Computed values

compound  case  method  remark  zero-point energy change on sublimation [kJ mol⁻¹]
solid C3H6Cl6Si3 (SMILES Cl[Si]1(Cl)C[Si](Cl)(Cl)C[Si](Cl)(Cl)C1)  molecular crystal, space group P-1, 2 formula units per primitive cell  rev-vdW-DF2  this method missed its lab check on differences between like compounds  -2.1